We ran DFT-r2SCAN on chlorine at an interstitial site (Clᵢ) in cobalt disilicide (CoSi₂) in Fm3̄m (remark: a host atom left its site as it relaxed; may depend on the cell's size) and found that its relaxation volume (192-site supercell) is 23.9 Å³, its distance from the defect atom to the nearest Co atom is 2.02 Å and its Bader charge of the Cl defect atom is -1.03 e.
When Ti on Fe's site in bcc Fe in Im-3m is calculated with DFT-PBEsol (remark: the same calculation in RPBE missed its lab check), the relaxation volume is 3.7 Å³, the slope of the formation energy with tensile biaxial strain in the (110) plane is -65 meV/% and the slope of the formation energy with tensile strain under uniaxial stress along [100] is -16 meV/%.
When chlorine at an interstitial site (Clᵢ) in indium phosphide (InP) (in the lowest form on its migration path) is calculated with DFT-r2SCAN (remark: this method missed its lab check), the relaxation volume (charge +1, Fermi level at the valence band top) is 26.0 Å³ and the relaxation volume (charge +1, Fermi level at the conduction band bottom) is 39.7 Å³.
We ran DFT-HSE06 on Ir on Si's site in 3C-SiC in F-43m (in its lowest form at each charge) (remark: not checked against measurements) and found that its relaxation volume (charge +1, Fermi level at the valence band top) is 5.3 Å³, its relaxation volume (charge +1, Fermi level at the conduction band bottom) is 4.8 Å³, its slope of the formation energy with tensile biaxial strain in the (001) plane (charge +1, Fermi level at the valence band top) is -101 meV/% and its slope of the formation energy with tensile strain under uniaxial stress along [110] (charge +1, Fermi level at the valence band top) is -53 meV/%.
We ran DD-r²SCAN on hydrogen at an interstitial site (Hᵢ) in cubic scandium oxide in Ia3̄ (in its lowest form at each charge) (remark: not checked against measurements) and found that its relaxation volume (charge -1, Fermi level at the valence band top) is 3.6 Å³, its relaxation volume (charge -1, Fermi level at the conduction band bottom) is 2.3 Å³, its slope of the formation energy with tensile biaxial strain in the (001) plane (charge -1, Fermi level at the valence band top) is -48 meV/%, its slope of the formation energy with tensile strain under uniaxial stress along [110] (charge -1, Fermi level at the valence band top, minimum over orientations) is -29 meV/% and its slope of the formation energy with tensile strain under uniaxial stress along [110] (charge -1, Fermi level at the valence band top, maximum over orientations) is -8 meV/%.
When the fluorine–vacancy complex (FO–VO) in alpha-alumina (in the lowest form on its migration path) is calculated with DFT-r2SCAN (remark: the pair may not be bound; a rival form or path lies close; not checked against measurements), the relaxation volume (charge +3, Fermi level at the valence band top) is 6.9 Å³ and the relaxation volume (charge +3, Fermi level at the conduction band bottom) is 30.7 Å³.
When a vacancy of Si next to interstitial H in diamond cubic Si in Fd-3m (in its lowest form at each charge) is calculated with DFT-HSE06 (remark: the spin is unsure), the relaxation volume (charge -1, Fermi level at the valence band top) is -7.7 Å³, the relaxation volume (charge -1, Fermi level at the conduction band bottom) is -4.9 Å³, the slope of the formation energy with tensile biaxial strain in the (001) plane (charge -1, Fermi level at the valence band top) is 59 meV/%, the slope of the formation energy with tensile strain under uniaxial stress along [110] (charge -1, Fermi level at the valence band top, minimum over orientations) is -1 meV/% and the slope of the formation energy with tensile strain under uniaxial stress along [110] (charge -1, Fermi level at the valence band top, maximum over orientations) is 56 meV/%.
When a silicon antisite on the nickel site (SiNi) in fluorite-type nickel disilicide is calculated with RPBE (remark: not checked against measurements), the relaxation volume is 9.3 Å³, the slope of the formation energy with tensile biaxial strain in the (001) plane is -46 meV/% and the slope of the formation energy with tensile strain under uniaxial stress along [100] is -14 meV/%.